Compound & Case & Functional & Remark & Length of the new O-Al bond in the product [Å] \\
\hline
fluorinated α-Al2O3(0001), with 15.3 F per nm² & ligand transfer F* + Si(CH3)3(OCH3) → OCH3* + SiF(CH3)3, which hands OCH3 to a top Al atom (originally bonded to 3 O and 3 F), 1.37 nm² cell & r2SCAN+rVV10 & a surface atom is also pulled from its site; the product has a lower form & 1.64 \\